compound & symmetry & case & experiment & functional & result \\
\hline
CaYSi4 & P6/mmm & - & - & DFT (PBEsol) & volume 19 Å³/atom \\
Sc3Ru4Sn & Im-3m & - & - & DFT (PBEsol) & net magnetic moment 0.0 μB/atom \\
CuGa2O4 & I41/amd & - & CuGa2O4 (spinel, Fd-3m): density 6.17 g/cm³ (X-ray density) & r2SCAN+U & density 6.20 g/cm³; energy above competing phases 51 meV/atom \\
Rb2PbUO6 & Fm-3m & - & - & hybrid DFT (HSE06) & net magnetic moment 0.0 μB/atom \\
In4AsSe & P-3m1 & - & - & r2SCAN+rVV10 & volume 26 Å³/atom \\
Hf2Pt2InSb & I-42d & - & - & DFT (r2SCAN) & formation energy -1.0 eV/atom \\
Heusler Rh2MnGe & - & - & - & phonons alone in PBEsol, with the spins held in order, at 300 K & phonon-limited resistivity at 300 K 23.58 μΩ cm; phonon-limited mean free path of electrons at 300 K 7.9 nm \\
CaGa2N2 & R-3m & temperature: 300 & - & DFT (PBEsol) & lattice thermal conductivity in its best direction at 300 K by the Boltzmann equation in PBEsol 22.31 W/(m K); mean lattice thermal conductivity with one isotope of each element at 300 K by the Boltzmann equation in PBEsol 22.03 W/(m K); share of the heat-carrying phonons' scattering that is by four-phonon collisions at 300 K by the Boltzmann equation in PBEsol 3.8 %; free path beyond which half of the heat is carried at 300 K by the Boltzmann equation in PBEsol 45.7 nm; lattice thermal conductivity along a at 300 K by the Boltzmann equation in PBEsol 22.31 W/(m K); lattice thermal conductivity along b at 300 K by the Boltzmann equation in PBEsol 22.31 W/(m K) \\
TiNb5SnTe & Fmmm & - & - & r2SCAN+rVV10 & bulk modulus 171 GPa \\
LiMgTi2TaC2O3 & R3m & - & - & DFT (r2SCAN) & logarithmic mean energy of the phonons that couple in r2SCAN 32.2 meV; London penetration depth without defects in r2SCAN 62 nm; coherence length without defects in r2SCAN 895 nm; product of λ and the phonons' mean square energy in r2SCAN 808 meV² \\
ordered Ba0.5Sr0.5ThV2O6 & Pm & - & - & DFT (r2SCAN) & largest atomic moment 1.43 μB; magnetisation 0.00 T; lead of parallel spins over the best other order -26 meV per magnetic atom \\
InGeSe & P-3m1 & carriers: electrons & - & PBEsol, with HSE06's band energies & electron mobility from full matrix elements, along the best axis 6800 cm²/(V s); electron mobility in the basal plane 3500 cm²/(V s); electron mobility along c, where the crystal is tetragonal, trigonal or hexagonal 6800 cm²/(V s); weighted electron mobility, the mobility times the density-of-states mass to the power 3/2 120 cm²/(V s); momentum relaxation time of electrons 250 fs; size of the Seebeck coefficient with 10¹⁸ electrons per cm³, by that model 170 μV/K \\
YMg4Nb3 & P4/mmm & - & - & DFT (r2SCAN) & net magnetic moment 0.0 μB/atom \\
Ca2TiSnSi2O10 & P-1 & - & - & HSE06, of the electrons alone, at long wavelengths & birefringence 0.081; refractive index 1.836 \\
Zr2TiS3Cl3 & P-1 & - & - & r2SCAN+rVV10 & calculated band gap 0.0 eV \\
HgBe4Te2Se2 & P3m1 & - & - & DFT (r2SCAN) & net magnetic moment 0.0 μB/atom \\